{"formula": "hexagonal La2O3", "sg": "P-3m1", "case": "Y on La's site next to interstitial O, charge -2, on the O site with 4 La at 2.37 to 2.45 Å, atom: O with 4 La at 2.26 to 3.06 Å and 4 O at 2.69 to 2.85 Å, part of the defect", "xc": "PBEsol ΔSCF on r2SCAN geometries", "remark": "such values missed their lab check", "O 1s core-level binding energy shift relative to the average over O sites in the perfect crystal [eV]": -0.64}
{"formula": "rutile SnO2 (110) surface after fluorination (4.7 × 10¹⁴ terminal and 4.7 × 10¹⁴ bridging F atoms/cm²)", "case": "O atom (in Cl2MoO2; bonded to Mo, and to Sn of the surface) of reacted MoO2Cl2 (turned into Cl2FMoO2 (with F from the slab, on F and Sn)), adsorption density 0.78 nm⁻²", "xc": "r2SCAN ΔSCF on r2SCAN+rVV10 geometries", "remark": "not checked against measurements; other products may be lower", "O 1s binding energy shift relative to O bonded to Mo in gas-phase MoO2Cl2 [eV]": -1.25, "O 1s BE shift, initial-state part (reference: O bonded to Mo in gas-phase MoO2Cl2) [eV]": 0.07, "final-state effect on the O 1s core-electron binding energy shift from O bonded to Mo in gaseous MoO2Cl2 [eV]": -1.32}
{"formula": "ceria (ceric oxide)", "case": "vacancy–Sc complex (Vac_O–Sc_Ce), charge +1, atom: O with 4 Ce at 2.32 to 2.38 Å, 4.5 Å from the defect", "xc": "r2SCAN ΔSCF", "remark": "such values missed their lab check", "O 1s core-level shift relative to the perfect crystal [eV]": 0.21, "O 1s initial-state CLS vs. defect-free bulk [eV]": 0.19, "ΔE_B(O 1s) due to final-state effects (vs. the pristine host) [eV]": 0.02}
{"formula": "hafnon (hafnium(IV) silicate)", "case": "Y–P complex (Y_Hf–P_Si), charge -2, atom: O with 1 P at 1.57 Å, 1 Y at 2.25 Å and 1 Hf at 2.26 Å, 1.5 Å from the defect", "xc": "HSE06 ΔSCF on r2SCAN geometries", "remark": "such values missed their lab check", "O 1s core-level shift relative to the perfect crystal [eV]": -0.55}
{"formula": "amorphous indium gallium zinc oxide with an atomic ratio of In:Ga:Zn = 1:2:1", "case": "O atom (neighbours Ga at 1.85 Å (which has 5 O), Ga at 1.87 Å (5 O), In at 2.11 Å (6 O)), quenched sample no. 7, free of defects", "xc": "LAK ΔSCF on r2SCAN geometries", "remark": "not checked against measurements; a learned potential made the glass", "O 1s core-level binding energy shift relative to the O average in the defect-free film [eV]": -0.58}
{"formula": "HfSiO4 on Si(001)", "case": "O atom (bonded to 1 Si at 1.62 Å and 1 Hf at 1.94 Å with an angle of 178°; 2.1 Å from the defect's centre; 0.5 Å into the amorphous HfSiO4 from the interface) at an O vacancy (charge 0; 0.4 Å into the amorphous HfSiO4 from the interface) in a stack", "xc": "PBEsol ΔSCF on HSE06 geometries", "remark": "atoms' shifts narrowly missed their lab check; one small model of the interface", "ΔE_B(O 1s) relative to the same atom in the defect-free system [eV]": -0.44, "contribution of initial-state effects to the oxygen 1s XPS shift compared with the same atom without the defect [eV]": -0.33, "final-state relaxation contribution to the O 1s BE shift vs. the same atom with no defect [eV]": -0.11}
{"formula": "gallium zinc oxide (amorphous, 5 Ga per 1 Zn)", "case": "O atom (of a hydroxyl; neighbours Ga at 1.87 Å (which has 4 O), Ga at 1.91 Å (4 O); H at 1.009 Å; 1.01 Å from the defect) at interstitial H (charge +1; as a hydroxyl; nearest metals Ga at 2.4 Å, Ga at 2.5 Å, Ga at 2.5 Å, Zn at 3.0 Å and Ga at 3.1 Å)", "xc": "r2SCAN ΔSCF", "remark": "a learned potential made the glass; without the cell's charged background, about 0.2 eV higher per unit of positive charge", "O 1s core-level binding energy shift relative to the O average in the defect-free film [eV]": 1.88}
{"formula": "Mo(110)/amorphous SiO2/Mo(110) with an excess of 1.8 O atoms nm⁻²", "case": "O atom (bonded to 2 Si at 1.62 Å with an angle of 126°; 3.4 Å from the defect's centre; 4.2 Å into the amorphous SiO2 from the electrode's outer plane) at interstitial F (1.7 Å into the amorphous SiO2 from the electrode's outer plane) in a stack", "xc": "LAK ΔSCF on r2SCAN geometries", "remark": "atoms' shifts narrowly missed their lab check; one small model of the interface; the stack has a lower, rebuilt form; the shift's zero is unsure by a few tenths of an eV", "O 1s binding energy shift with respect to the average in defect-free amorphous SiO2 at 3–5.5 Å from the metal [eV]": 0.02}
{"formula": "cubic yttrium sesquioxide", "case": "vacancy–Ge complex (Vac_Y–Ge_Y), charge -2, on the Y site with 6 O at 2.28 Å and the Y site with 6 O at 2.25 to 2.33 Å, atom: O with 1 Ge at 1.80 Å and 2 Y at 2.28 to 2.36 Å, 1.8 Å from the defect", "xc": "PBEsol ΔSCF on r2SCAN geometries", "remark": "such values missed their lab check", "O 1s core-level shift relative to the perfect crystal [eV]": 0.18}
{"formula": "a-ZrO2/a-Al2O3 stack", "case": "O atom (bonded to 3 Zr at 2.02 to 2.12 Å; 2.7 Å from the defect's centre; 4.3 Å into the amorphous ZrO2 from the interface) at an O vacancy (charge +1; spin moment 1 μB; 5.6 Å into the amorphous ZrO2 from the interface) in a stack", "xc": "r2SCAN ΔSCF on HSE06 geometries", "remark": "atoms' shifts narrowly missed their lab check; one small model of the interface; the mean of any spin-split line; includes a wider rearrangement of the stack", "oxygen 1s binding energy minus its average over the interior of the amorphous ZrO2 lacking the defect [eV]": -0.14}
{"formula": "amorphous HfO2 sandwiched between TiN(001) electrodes", "case": "O atom (bonded to 3 Hf at 1.97 to 2.28 Å; 2.5 Å from the defect's centre; 4.2 Å into the amorphous HfO2 from the electrode's outer plane) at an O vacancy (2.2 Å into the amorphous HfO2 from the electrode's outer plane) in a stack", "xc": "LAK ΔSCF on r2SCAN geometries", "remark": "atoms' shifts narrowly missed their lab check; one small model of the interface; the stack has a lower, rebuilt form; includes a wider rearrangement of the stack; atoms move off their sites; the shift's zero is unsure by a few tenths of an eV", "O 1s binding energy shift with respect to the average in defect-free amorphous HfO2 at 3–5.5 Å from the metal [eV]": 0.45}
{"formula": "gallium zinc oxide (amorphous, 1 Ga per 2 Zn)", "case": "O atom (neighbours Ga at 1.88 Å (which has 5 O), Zn at 1.97 Å (4 O), Zn at 1.98 Å (3 O), Zn at 1.98 Å (3 O); 2.61 Å from the defect) at an O vacancy (charge 0; the missing O was bonded to 1 Ga and 2 Zn; nearest metals Ga at 1.5 Å, Zn at 1.5 Å, Zn at 2.1 Å, Ga at 3.2 Å and Zn at 3.4 Å)", "xc": "LAK ΔSCF on r2SCAN geometries", "remark": "not checked against measurements; a learned potential made the glass", "O 1s core-level binding energy shift relative to the O average in the defect-free film [eV]": -0.07}
{"formula": "β-Si3N4 (0001) with surface densities of 6.0 nm⁻² for NH2 and 6.0 nm⁻² for NH", "case": "O atom (in a molecule with no bond to the surface; bonded to C and Si; accepting an H bond from N; one of 3 alike) of intact adsorbed SiPh(OMe)3, adsorption density 0.67 nm⁻²", "xc": "HSE06 ΔSCF on r2SCAN+rVV10 geometries", "remark": "not checked against measurements", "core-level O 1s binding-energy shift (relative to O bonded to C and Si in gaseous SiPh(OMe)3) [eV]": -0.77}
{"formula": "bare (101) surface of anatase TiO2", "case": "O atom (bonded to Ru; one of 2 alike) of intact adsorbed RuO4, adsorption density 0.86 nm⁻²", "xc": "PBEsol ΔSCF on r2SCAN+rVV10 geometries", "remark": "not checked against measurements; less sure, as electrons probably drifted into a level that the hole pulls down", "O 1s binding energy shift relative to O bonded to Ru in gas-phase RuO4 [eV]": -1.53}
{"formula": "aminated monoclinic HfO2(001) (bridging NH2: 3.8 nm⁻², bridging OH: 3.8 nm⁻²)", "case": "O atom (in C5HF6O2; bonded to C; accepting an H bond from O) of reacted hexafluoroacetylacetone (enol) (split into C5HF6O2 (on Hf) and H (on O)), adsorption density 0.95 nm⁻²", "xc": "r2SCAN ΔSCF on r2SCAN+rVV10 geometries", "remark": "not checked against measurements; the surface is metastable, as it has a lower form; other products may be lower", "ΔE_B(O 1s) vs. O bonded to C in gas-phase Hhfac [eV]": -2.59, "initial-state part of the O 1s shift (relative to O bonded to C in gaseous Hhfac) [eV]": -1.27, "final-state shift ΔE_f of the O 1s level relative to O bonded to C in gaseous 1,1,1,5,5,5-hexafluoro-2,4-pentanedione [eV]": -1.32}
{"formula": "Ru(0001) slab with an ordered (2×2) overlayer of O adatoms in threefold hcp positions (¼ monolayer)", "case": "O atom (bonded to N) of intact adsorbed Co(CO)3(NO), adsorption density 0.99 nm⁻²", "xc": "PBEsol ΔSCF on r2SCAN+rVV10 geometries", "remark": "not checked against measurements", "O 1s binding energy shift relative to O bonded to N in gas-phase Co(CO)3(NO) (work function of the adsorbate-free surface added) [eV]": -2.37}
{"formula": "a-HfO2/a-In2O3 stack", "case": "O atom (bonded to 2 In at 2.13 to 2.15 Å and 2 Hf at 2.18 to 2.25 Å; 2.3 Å from the defect's centre; 0.3 Å into the amorphous In2O3 from the interface) at an O vacancy (charge +2; 1.3 Å into the amorphous In2O3 from the interface) in a stack", "xc": "HSE06 ΔSCF", "remark": "atoms' shifts narrowly missed their lab check; one small model of the interface; includes a wider rearrangement of the stack", "oxygen 1s binding energy minus its average over the interior of the amorphous In2O3 lacking the defect [eV]": 0.78}
{"formula": "SiO2/4H-SiC structure (polar faces) after nitridation", "case": "O atom (bonded to 1 H at 1.02 Å and 1 Si at 1.58 Å with an angle of 109°; bonded to the added H; 1.3 Å into the amorphous SiO2 from the interface at the C face (000-1) of 4H-SiC) at interstitial H (charge -1; 0.5 Å into the amorphous SiO2 from the interface at the C face (000-1) of 4H-SiC) in a stack", "xc": "PBEsol ΔSCF on HSE06 geometries", "remark": "atoms' shifts narrowly missed their lab check; one small model of the interface; its carriers may lie in a trap of the stack's own; the H stays a proton, with its electrons on the stack's own atoms", "oxygen 1s binding energy minus its average over the interior of the amorphous SiO2 lacking the defect [eV]": -2.29, "ΔE_init(O 1s) relative to the mean binding energy inside defect-free a-SiO2 [eV]": -1.83, "final-state contribution to the O 1s core-level shift relative to the mean line inside defect-free amorphous SiO2 [eV]": -0.46}
{"formula": "SiO2 on the polar faces of GaN", "case": "O atom (bonded to 1 Si at 1.59 Å and 1 Ga at 1.79 Å with an angle of 129°; 3.7 Å from the defect's centre; 0.9 Å into the amorphous SiO2 from the interface at the Ga face (0001) of GaN) at an N vacancy with added F (charge 0; 0.2 Å into the GaN from the interface at the Ga face (0001) of GaN) in a stack", "xc": "r2SCAN ΔSCF on HSE06 geometries", "remark": "atoms' shifts narrowly missed their lab check; one small model of the interface", "ΔE_B(O 1s) relative to the same atom in the defect-free system [eV]": -0.76}
{"formula": "monoclinic zirconium(IV) oxide", "case": "Ag-on-Zr substitution, charge -3, atom: O with 2 Zr at 1.95 to 2.05 Å and 1 Ag at 2.26 Å, 2.3 Å from the defect", "xc": "PBEsol ΔSCF on r2SCAN geometries", "remark": "such values missed their lab check", "oxygen 1s core-electron binding energy minus its value at the same site in the defect-free lattice [eV]": -1.02, "O 1s core-level binding energy shift relative to the average over O sites in the perfect crystal [eV]": -1.25}
{"formula": "Al2O3-on-germanium system with (001) substrate orientation", "case": "O atom (bonded to 1 Ge at 1.84 Å and 2 Al at 1.85 to 1.92 Å; 1.8 Å from the defect's centre; 1.5 Å into the amorphous Al2O3 from the interface) at a Ge dangling bond (backed by three Ge) (charge +1; 0.3 Å into the Ge from the interface) in a stack", "xc": "HSE06 ΔSCF", "remark": "atoms' shifts narrowly missed their lab check; one small model of the interface; includes a wider rearrangement of the stack", "ΔE_B(O 1s) relative to the same atom in the defect-free system [eV]": 2.21}
{"formula": "Si4O5N2-on-silicon system with (001) substrate orientation", "case": "O atom (bonded to 2 Si at 1.62 to 1.63 Å with an angle of 122°; 5.1 Å from the defect's centre; 4.5 Å into the amorphous Si4O5N2 from the other interface) at an O vacancy with added 2 F (charge 0; 1.5 Å into the amorphous Si4O5N2 from the interface) in a stack", "xc": "HSE06 ΔSCF", "remark": "atoms' shifts narrowly missed their lab check; one small model of the interface", "oxygen 1s binding energy minus its average over the interior of the amorphous Si4O5N2 lacking the defect [eV]": -0.29}
{"formula": "zinc-blende InP", "sg": "F-43m", "case": "O on P's site next to Sn on In's site, charge 0, atom: O with 3 In at 2.17 Å, part of the defect", "xc": "r2SCAN ΔSCF", "remark": "such values missed their lab check; one k-point can split like atoms by about 0.3 eV", "O 1s core-level binding energy shift relative to substitutional O on the P site in charge state +1 [eV]": -1.10, "initial-state O 1s binding-energy shift with respect to the O_P defect with charge +1 [eV]": -1.38, "final-state contribution to the O 1s core-level shift relative to O on the P site in charge state +1 [eV]": 0.28}
{"formula": "HfO2/SiO2 on strained Si0.75Ge0.25(001) lattice-matched in plane to Si", "case": "O atom (bonded to 1 H at 0.98 Å, 1 Si at 1.70 Å and 1 Hf at 2.19 Å; bonded to the added H; 2.3 Å into the amorphous SiO2 from the SiO2/HfO2 interface nearest the channel's lower face) at interstitial H (charge +1; 2.8 Å into the amorphous SiO2 from the SiO2/HfO2 interface nearest the channel's lower face) in a stack", "xc": "r2SCAN ΔSCF on HSE06 geometries", "remark": "atoms' shifts narrowly missed their lab check; one small model of the interface; the alloy is an ordered stand-in", "ΔE_B(O 1s) relative to the same atom in the defect-free system [eV]": 3.07}
{"formula": "amorphous indium gallium zinc oxide with an atomic ratio of In:Ga:Zn = 1:1:2", "case": "O atom (neighbours Zn at 2.00 Å (which has 4 O), Zn at 2.02 Å (4 O), Zn at 2.03 Å (4 O), In at 2.17 Å (6 O); 3.62 Å from the defect) at an O vacancy with one H 3.4 Å away (charge -1; as H on metal; the missing O was bonded to 1 Ga and 3 Zn; the metals nearest to the vacant site are Zn at 1.5 Å, Ga at 1.6 Å, Zn at 2.8 Å, Zn at 3.3 Å and Zn at 3.4 Å)", "xc": "r2SCAN ΔSCF", "remark": "not checked against measurements; a learned potential made the glass; metals trap two of the electrons, and in HSE06 such forms are almost never as stable as charge +1; without the cell's charged background, about 0.2 eV higher per unit of positive charge", "O 1s core-level binding energy shift relative to the O average in the defect-free film [eV]": -0.42}
{"formula": "bare (0001)-oriented titanium surface", "case": "O atom (bonded to 6 Ti of the surface) of reacted Mo(CO)6 (split into C4MoO4 (on Ti), C (on Ti), O (on Ti) and CO (on Ti)), adsorption density 0.84 nm⁻²", "xc": "r2SCAN ΔSCF on r2SCAN+rVV10 geometries", "remark": "not checked against measurements; other products may be lower", "core-level shift (CLS) of O 1s, after addition of the surface's pre-adsorption work function, with respect to O bound to C in the free hexacarbonylmolybdenum(0) molecule [eV]": -3.39, "initial-state part of the O 1s shift (relative to O bonded to C in gaseous hexacarbonylmolybdenum, after adding the adsorbate-free surface's work function) [eV]": -0.51, "final-state (screening) part of the O 1s shift (relative to O bonded to C in gaseous hexacarbonylmolybdenum, after adding the adsorbate-free surface's work function) [eV]": -2.88}
{"formula": "amorphous indium gallium zinc oxide with an atomic ratio of In:Ga:Zn = 5:1:6", "case": "O atom (neighbours In at 2.08 Å (which has 5 O), In at 2.17 Å (5 O), In at 2.18 Å (5 O), In at 2.32 Å (6 O)), quenched sample no. 6, free of defects", "xc": "HSE06 ΔSCF on r2SCAN geometries", "remark": "not checked against measurements; a learned potential made the glass", "O 1s core-level binding energy shift relative to the O average in the defect-free film [eV]": 0.33}
{"formula": "amorphous InGaZnO4 with an amorphous SiO2 overlayer (model #2)", "case": "O atom (bonded to 2 Zn at 1.88 Å and 1 In at 2.09 Å; 2.9 Å from the defect's centre; 1.2 Å into the amorphous InGaZnO4 from the interface) at an O vacancy with added H (charge +1; 0.1 Å into the amorphous SiO2 from the interface) in a stack", "xc": "HSE06 ΔSCF", "remark": "atoms' shifts narrowly missed their lab check; one small model of the interface; includes a wider rearrangement of the stack", "oxygen 1s binding energy minus its average over the interior of the amorphous InGaZnO4 lacking the defect [eV]": -0.24}
{"formula": "antiferrodistortive strontium titanium trioxide", "case": "Sc–Sc complex (Sc_Ti–Sc_Ti), charge 0, atom: O with 2 Sc at 1.98 to 2.02 Å and 2 Sr at 2.47 to 2.56 Å, 2.0 Å from the defect", "xc": "PBEsol ΔSCF on r2SCAN geometries", "remark": "such values missed their lab check", "oxygen 1s core-electron binding energy minus its value at the same site in the defect-free lattice [eV]": -0.40, "O 1s core-level binding energy shift relative to the average over O sites in the perfect crystal [eV]": -0.40}
{"formula": "amorphous In-Zn oxide (In:Zn = 2:1)", "case": "O atom (neighbours Zn at 1.92 Å (which has 4 O), In at 2.04 Å (5 O), In at 2.13 Å (6 O); 3.05 Å from the defect) at an O vacancy holding one H (charge -1; as H on metal; the missing O was bonded to 3 In and 1 Zn; nearest metals In at 1.8 Å, In at 2.3 Å, Zn at 2.7 Å, In at 3.7 Å and In at 3.8 Å)", "xc": "HSE06 ΔSCF on r2SCAN geometries", "remark": "not checked against measurements; a learned potential made the glass; it may ionize in a larger cell; metals trap two of the electrons, and in HSE06 such forms are almost never as stable as charge +1; without the cell's charged background, about 0.2 eV higher per unit of positive charge", "O 1s core-level binding energy shift relative to the O average in the defect-free film [eV]": -1.06}
{"formula": "SiO2-covered Si(001) strained by 1.5% in biaxial compression", "case": "O atom (bonded to 2 Si at 1.65 to 1.68 Å with an angle of 137°; 2.9 Å from the defect's centre; 0.5 Å into the Si from the interface) at a Si vacancy (charge 0; 2.1 Å into the Si from the interface) in a stack", "xc": "PBEsol ΔSCF on HSE06 geometries", "remark": "atoms' shifts narrowly missed their lab check; one small model of the interface; includes this model's interface dipole", "oxygen 1s binding energy minus its average over the interior of the amorphous SiO2 lacking the defect [eV]": -1.66, "ΔE_init(O 1s) relative to the mean binding energy inside defect-free a-SiO2 [eV]": -0.04, "final-state contribution to the O 1s core-level shift relative to the mean line inside defect-free amorphous SiO2 [eV]": -1.62}
{"formula": "amorphous In-Ga-Zn oxide (In:Ga:Zn = 3:2:1)", "case": "O atom (of a hydroxyl; neighbours Ga at 2.05 Å (which has 5 O), In at 2.25 Å (3 O), In at 2.28 Å (6 O); H at 1.021 Å; 1.02 Å from the defect) at interstitial H (charge -1; as a hydroxyl; nearest metals Ga at 2.3 Å, Ga at 2.5 Å, In at 2.6 Å, In at 3.1 Å and In at 3.2 Å)", "xc": "r2SCAN ΔSCF", "remark": "a learned potential made the glass; metals trap two of the electrons, and in HSE06 such forms are almost never as stable as charge +1; includes a lasting rearrangement of the glass; without the cell's charged background, about 0.2 eV higher per unit of positive charge", "O 1s core-level binding energy shift relative to the O average in the defect-free film [eV]": 0.55}